First-principles data

Task: estimate the r2SCANh result for Sn₄Cu₄Ti₃ [I4̄2m].
Answer: average volume per atom 19 Å3/atom

Q: What does HSE06+D3 give for N₈H₃₂TcO₃₂I₇ [P4̄]?
A: The average volume per atom is 11 Å3/atom.